{"compound": "gaseous NH2Br⁺", "system": "doublet, cation of: bromoamine", "method": "ωB97X-D3(BJ)", "zero-point energy [eV]": 0.686}
{"compound": "gaseous OsMe4", "system": "name: tetramethylosmium", "method": "ωB97X-D3(BJ)", "zero-point energy [eV]": 3.916}